formula & symmetry & system & theory & result \\
\hline
Nb$_2$VFe & P4/mmm, #123 & - & r²SCAN & real permittivity ε′ at 633 nm 0.90; ε$_2$ at 633 nm 27 \\
C₁₁H₁₀AgN₃O₃ & P2/c & - & r2SCAN+rVV10 & bandgap pressure coefficient α$_P$ -122 meV/GPa; computed volume deformation potential of the band gap a$_V$ 2.15 eV; computed a$_V$ (lowest direct gap) 2.09 eV; B 17.6 GPa \\
Al$_2$GeTe$_4$ & I$\bar{4}$, #82 & - & r2SCAN+rVV10 & mean net atomic charge of Al from Bader analysis 1.98 e; mean net atomic charge of Ge from Bader analysis 0.48 e; mean net atomic charge of Te from Bader analysis -1.11 e \\
dolomite-type SrSn(BO$_3$)$_2$ & - & 119Sn Mössbauer spectrum & r²SCAN & Sn isomer shift δ (vs. CaSnO$_3$ or SnO$_2$) -0.06 mm/s; Sn quadrupole splitting -0.01 mm/s; electric field gradient V$_{zz}$ at Sn 0.061 ×10²¹ V/m²; EFG asymmetry parameter η at the Sn site 0.00 \\
Ca2AgAl7 & P-4m2 & - & r²SCAN & ΔE$_f$ -0.2 eV per atom \\
Na2LiTlCl6 & R3 & - & r2SCAN+rVV10 & ΔE$_f$ -1.7 eV per atom \\
Rb3TbSb2Te6 & C2/m & - & r2SCAN+rVV10 & electron effective mass m* 0.48 m_e \\
YCuBC & P4/nmm, #129 & - & r²SCAN & ε$_2$^inter(3 eV) 10; ε$_2$^inter(5 eV) 4.5 \\
Ba3Ho2Cu2PtO10 & C2/m & - & r2SCAN shifted to the HSE06 gap & long-wavelength refractive index 2.06; high-frequency relative permittivity 4.24; n at 589 nm 2.11; static electronic birefringence 0.118; 589 nm birefringence 0.145; Abbe no. 27 \\
TiVB & Cmcm, #63 & - & r²SCAN & electric field gradient V$_{zz}$ at Ti 0.91 ×10²¹ V/m²; EFG asymmetry parameter η at the Ti site 0.94; unsigned quadrupole coupling constant (QCC) of Ti 5.43 MHz; highest pure quadrupole resonance frequency of titanium 1.05 MHz; electric field gradient V$_{zz}$ at V -0.95 ×10²¹ V/m²; EFG asymmetry parameter η at the V site 0.93 \\
suredaite (PbSnS$_3$) & - & - & r2SCAN+rVV10 & average volume per atom 24 Å^3/atom \\
ScPd$_4$Ga & C2/m, #12 & - & r²SCAN & ε$_2$^inter(3 eV) 13; ε$_2$^inter(5 eV) 8.3 \\
FrAuNpTe$_3$ & Cmcm, #63 & - & r2SCAN+rVV10 & magnitude of the spin contribution to the neptunium magnetic moment in the presence of SOC 3.18 μ_B \\
ScGa$_2$MoO$_6$ & C2/c, #15 & - & r2SCAN+U & shortest Ga–O bond length 1.82 Å; shortest Sc–O bond length 2.02 Å; shortest Mo–O bond length 2.12 Å \\
C28H30N4O14S2 & P-1 & - & HSE06 & computed VBM–CBM gap 4.2 eV \\
RbUI$_4$ & C2/m, #12 & - & r2SCAN+rVV10 & magnitude of the spin contribution to the uranium magnetic moment in the presence of SOC 2.71 μ_B \\